DFT results

| Compound | Theory | Result |
|---|---|---|
| NC–Si–NH–Si(NH)–F dimers at −1% strain | r2SCAN ΔSCF with a full core hole | N(1s) core-electron binding energy shift -0.90 eV; Si 2p core-level shift of the left atom 1.32 eV |
| CdTe: CdTe with 1 As and 3 Se added, and 3 Te removed, in charge state +1, structure 067af1 | r²SCAN | relative energy (starting structure = 0) -0.07 eV |